cubic Be$_{13}$Sc [Fm-3c] was studied in r²SCAN, where its ε$_2$^inter(0.5 eV) equals 47, its ε$_2$^inter(0.75 eV) equals 17, its ε$_2$^inter(1 eV) equals 16, its ε$_2$^inter(1.25 eV) equals 12, its ε$_2$^inter(1.5 eV) equals 14 and its ε$_2$^inter(2 eV) equals 18.

Sc3InSe [P21/m] was studied in r²SCAN (remark: metallic, and in good metals electrons carry most of the heat), where its bulk modulus divided by modulus of rigidity equals 2.03, its longitudinal speed of sound equals 4.95 km s⁻¹, its shear sound velocity equals 2.70 km s⁻¹, its v$_m$ equals 3.01 km s⁻¹, its T$_D$ equals 319 K and its theoretical minimum κ$_L$ equals 0.73 W m-1 K-1.

Within r²SCAN, the 121Sb Mössbauer resonance in orthorhombic Sc$_4$SbSe$_2$ [Cmcm] is found to have a Sb Mössbauer shift δ (w.r.t. InSb) of 1.68 mm/s, a Sb Mössbauer quadrupole coupling constant e²qQ of -5.03 mm/s, an electric field gradient V$_{zz}$ at Sb of 11.5 ×10²¹ V/m² and an EFG asymmetry parameter η at the Sb site of 0.79.

BaCuTaS4 [P21/m] was studied in r2SCAN+rVV10, where its atomic volume equals 24.4 Å³ per atom.

rhombohedral CuRh$_8$Y$_3$ [R3m] was studied in r²SCAN, where its electric field gradient V$_{zz}$ at Cu equals -0.32 ×10²¹ V/m², its EFG asymmetry parameter η at the Cu site equals 0.00, its Cu quadrupolar coupling constant C$_Q$ (absolute value) equals 1.71 MHz and its highest ν$_{NQR}$(Cu) equals 0.854 MHz.

Within r²SCAN, trigonal Np$_2$O$_2$S [P-3m1] is found to have a formation energy of -3.15 eV per atom.

monoclinic Sr$_2$TiO$_9$As$_2$ [Cc] was studied in r2SCAN shifted to the HSE06 gap, where its n(589 nm) at 22° from c equals 1.86, its real part of the refractive index for E ∥ b at 589 nm equals 1.87 and its refractive index n at 53° from [100] (λ = 589 nm) equals 1.95.

Within r2SCAN+rVV10, monoclinic SnAgLaSe$_3$ [P2$_1$/m] is found to have an atomic volume of 26.8 Å³ per atom.